DFT results

hexagonal Pt2Sn3 (P6_3/mmc, #194), cadmium incorporated on the tin sublattice (10-fold site), 4.17% Cd-doped
functional: r2SCAN meta-GGA
lattice constant a: 4.355 Å
lattice constant c: 13.11 Å
mean distance from the doped site to its 10 nearest neighbours: 3.044 Å
change in volume per atom: -0.271 %

monoclinic MgHfZr3N5 (Cm, #8)
functional: MACE-MPA-0 (machine-learned potential)
transverse speed of sound in a polycrystal: 4.154 km/s
elastic Debye temperature: 603.6 K